{"formula": "C15 TbAl2", "case": "(110)-oriented surface, top layer a half-occupied layer of Al, then TbAl", "xc": "r²SCAN", "E_surf [J m-2]": 1.44}
{"formula": "Sc3Ni2Si4", "sg": "Pnma", "case": "(100) surface, ending in half a plane of Sc over Sc", "xc": "r²SCAN", "E_surf [J m-2]": 1.87}
{"formula": "LaNiSb2", "sg": "P4/nmm, #129", "case": "(101)-oriented surface, top layer Sb, then NiSb", "xc": "r²SCAN", "E_surf [J m-2]": 0.73}
{"formula": "CuP10", "sg": "P-1", "case": "(-111) surface, ending in P over 2 Cu", "xc": "r2SCAN+rVV10", "E_surf [J m-2]": 0.30}
{"formula": "Ca5CuO6", "sg": "C2/m, #12", "case": "(10-1)-oriented surface, top layer O, then Ca5CuO4", "xc": "r²SCAN", "E_surf [J m-2]": 0.77}
{"formula": "Ta4SiC2", "sg": "Cmcm, #63", "case": "(100)-oriented surface, top layer Ta4SiC2, then Ta4SiC2", "xc": "r²SCAN", "E_surf [J m-2]": 3.16}
{"formula": "CsSeCN", "sg": "Pnma, #62", "case": "(100)-oriented surface, top layer Se, then C (out of CsC), N, Cs (out of CsC) and Se", "xc": "r2SCAN+rVV10", "E_surf [J m-2]": 0.35}
{"formula": "PbTi2O5", "sg": "Pmmn, #59", "case": "(010)-oriented surface, top layer O, then Ti, O and PbO", "xc": "r²SCAN", "E_surf [J m-2]": 0.93}
{"formula": "CrSb(PO4)2", "sg": "P21/m, #11", "case": "(010)-oriented surface, top layer 2 O, then CrSbP2O4", "xc": "r2SCAN+U", "E_surf [J m-2]": 0.52}
{"formula": "TaCo2B", "sg": "P21/c, #14", "case": "(010)-oriented surface, top layer 2 Co, then TaB", "xc": "r²SCAN", "E_surf [J m-2]": 3.39}
{"formula": "Co2(OH)3Cl", "sg": "C2/m, #12", "case": "(110)-oriented surface, top layer a half-occupied layer of Co, then H", "xc": "r2SCAN+U", "E_surf [J m-2]": 0.75}
{"formula": "double perovskite Ba2InNbO6", "case": "(111)-oriented surface, top layer a half-occupied layer of In, then BaO3", "xc": "r²SCAN", "E_surf [J m-2]": 1.60}